Simulation summary

compound & symmetry & theory & spin Hall conductivity in HSE06 [ħ/e S/cm] & spin Hall conductivity in HSE06 with the spin along its own flow [ħ/e S/cm] \\
\hline
Ge2Te & Cmcm & HSE06, intrinsic part, bands filled at 300 K & 50 & 51 \\
HgAs2 & P-3m1 & HSE06, intrinsic part, bands filled at 300 K & -6 & 1 \\
AuSi & Cmcm & HSE06, intrinsic part, bands filled at 300 K & 0 & 7 \\
Hf5Ru3 & P4/mmm & HSE06, intrinsic part, bands filled at 300 K & 192 & 86 \\
BiTeS & #12 & HSE06, intrinsic part, bands filled at 300 K & -4 & 14 \\
Hf$_2$ZrN$_2$ & #166 & HSE06, intrinsic part, bands filled at 300 K & -499 & 133 \\
ZrGeTe & #129 & HSE06, intrinsic part, bands filled at 300 K & -288 & 65 \\
HgZnPb$_2$Sb$_4$ & #82 & HSE06, intrinsic part, bands filled at 300 K & 108 & 33 \\
BaZnSb2 & Pnma & HSE06, intrinsic part, bands filled at 300 K & 64 & 57 \\